Q: What does DFT (r2SCAN) give for AsGa2In3P4 (space group Imm2, orthorhombic)?
A: The calculated minimum direct energy gap is 1.045 eV.